At the HSE06+D3(BJ) level, NbSSe [No. 156] shows a DOS within ~0.2 eV of EF of 0.571 states/eV per atom.
According to r2SCAN-L, Sn2Hf [No. 63] has a cell volume per atom of 22.8 A^3/atom.
At the SCAN+rVV10 level, CuNi3Co4 [No. 10] shows a DOS within ~0.2 eV of EF of 0.732 states/eV per atom, a spin polarization near the Fermi level of -61.46 % and a max. atomic spin moment ms of 1.951 Bohr magnetons.
According to DFT-PBEsol, Sn2AuNi3 [No. 191] (P6/mmm site ordering, fraction of unlike pairs = 33%) has a cell volume per atom of 16.2 A^3/atom.
At the DFT (r2SCAN) level, NbCuS3 [No. 12] shows an average distance from the S site to the atoms in its nearest-neighbour shell of 2.344 Å.
According to DFT-PBEsol, BiCuSr [No. 187] has a cell volume per atom of 27.2 A^3/atom.
At the DFT (r2SCAN) level, Ni9Co2Mn [No. 139] (I4/mmm site ordering, fraction of unlike pairs = 56%) shows a net magnetic moment μ of 1.17 Bohr magnetons per atom.
At the DFT (r2SCAN) level, Sn2Cu3Pd4 [No. 12] ((100) biaxial strain, ε = +2%) shows a DOS within ~0.2 eV of EF of 0.279 states/eV per atom and an average in-plane stress (σxx + σyy)/2 (tensile > 0) of 4.670 GPa.
At the DFT (r2SCAN) level, Al5InAs4Sb2 [No. 156] shows a formation energy of -0.42 eV per atom.
At the DFT-PBEsol level, Rh3PtCo4 [No. 160] shows a DOS within ~0.2 eV of EF of 1.253 states/eV per atom, a spin polarization near the Fermi level of -17.87 % and a max. atomic spin moment ms of 1.810 Bohr magnetons.
At the EAM (force field) level, AlAu6Zr [No. 123] (remark: doubtful: it relaxed to a cell whose proportions differ from the given one's by over 8%) shows a lowest optical phonon frequency at Γ (imaginary shown as negative) of 50.11 cm⁻¹.
According to DFT-PBEsol, NiTa5 [No. 123] has a cell volume per atom of 16.5 A^3/atom.
According to DFT (r2SCAN), Cd3Be3S2Se4 [P3m1] has a harmonic mean of the directional hole effective masses of 0.498 m0.
At the DFT-PBEsol level, Zr3Pd4In2 [P-3m1] (at 3 GPa) shows a DOS within ~0.2 eV of EF of 0.533 states/eV per atom.
At the DFT (r2SCAN) level, Pb3CdSe4 [I4/mmm] shows a ρ of 7.795 g/cm3, an average nearest-neighbor distance ⟨dNN⟩ of 2.934 Å, a unit-cell parameter a of 6.102 Å, a c-axis lattice parameter of 12.02 Å and a ⟨dNN⟩ (Cd site, 6-fold coordination) of 2.967 Å.
According to DFT (r2SCAN), ZrHfSiO6 [No. 156] has a computed smallest direct gap of 2.887 eV.